At the PBEsol level, TiVGe2 [P4/mmm] (remark: doubtful) shows a room-temperature resistivity of 106.0 micro-ohm cm.